DFT results

Task: estimate the r2SCAN+rVV10 result for a free-standing (210) film of 26 cation layers cut from rock salt (Fm-3m) MgO (bare) (remark: not checked against measurements).
Answer: effective coordination number in cation layer 13 (counted from the surface, mean of both faces) 6.0

Q: What does r2SCAN+rVV10 give for a vacuum-separated ZrO2 (101) slab containing 16 cation planes and constructed from the non-centrosymmetric orthorhombic structure (space group Pca2_1) (bare slab, polar direction along c, face labels follow the polarization of the bulk-truncated structure) (remark: not checked against measurements; the film left that phase as it relaxed, and what it became depends on the search)?
A: The effective coordination number in cation layer 13 (counted from the polarization's positive face) is 6.4, the effective coordination number in cation layer 14 (counted from the polarization's positive face) is 6.5, the effective coordination number in cation layer 15 (counted from the polarization's positive face) is 5.8 and the effective coordination number in cation layer 16 (counted from the polarization's positive face) is 5.2.